Compound & Space group & Functional & States at the Fermi level [per eV per atom] \\
\hline
orthorhombic Pt5Zn2Sn & No. 55 & DFT-r2SCAN & 0.18 \\